Calculations on LiTiPt$_{2}$ (space group I4/mmm) with r2SCAN yield a degree of current spin polarization (negative when minority-spin dominated) of 0.00 %, a minimum plasma frequency over all directions of 2.28 eV, a plasma frequency maximized over polarization directions of 7.35 eV, a ρ$_{0λ}$ of 13.9 10⁻¹⁶ Ω m², a product of bulk resistivity and mean free path along the most favourable axis of 5.5 10⁻¹⁶ Ω m² and a ρλ along the worst axis of 57.5 10⁻¹⁶ Ω m². With r²SCAN+rVV10, we obtain for Sc$_{3}$Si$_{2}$ (space group P4/mbm) a degree of current spin polarization (negative when minority-spin dominated) of 24 %, an rms Fermi velocity of 2.55 10⁵ m/s, a minimum plasma frequency over all directions of 2.31 eV, a ρ$_{0λ}$ of 21.4 10⁻¹⁶ Ω m², a product of bulk resistivity and mean free path along the most favourable axis of 19.8 10⁻¹⁶ Ω m² and a ρλ along the worst axis of 25.7 10⁻¹⁶ Ω m². Calculations on Pd$_{3}$Bi$_{2}$S$_{2}$ (space group C2/m) with r²SCAN+rVV10 yield a degree of current spin polarization (negative when minority-spin dominated) of 0.00 %, an rms Fermi velocity of 6.01 10⁵ m/s, a minimum plasma frequency over all directions of 2.88 eV, a ρ$_{0λ}$ of 24.9 10⁻¹⁶ Ω m², a product of bulk resistivity and mean free path along the most favourable axis of 19.2 10⁻¹⁶ Ω m² and a ρλ along the worst axis of 37.5 10⁻¹⁶ Ω m². With PBEsol, we obtain for the cerium ruthenium silicide CeRu₂Si₂ (space group I4/mmm, No. 139) a degree of current spin polarization (negative when minority-spin dominated) of 0.00 % and a difference between the maximum and minimum plasma frequencies of 0.53 eV.